Calculated properties

Within r2SCAN meta-GGA, ZnWNb<sub>2</sub> (space group #123) is found to have a formation energy of 0.0 eV atom⁻¹.
Within r2SCAN+rVV10, In<sub>2</sub>CuSe<sub>4</sub> (space group #12) is found to have a formation energy of -0.5 eV atom⁻¹.